Computed values

crystal  symmetry  method  lowest zone-centre optic mode frequency (negative when imaginary) [cm⁻¹]
Nb<sub>2</sub>TiPtS<sub>8</sub>  P3m1  rVV10  21.34
Ni6Te3Se  R3  MACE-MPA-0 (machine-learned potential)  85.88